cubic Ti6In2O (111) (Fm-3m) (19.1 Å film) was studied in HISS, where its work function equals 4.46 eV.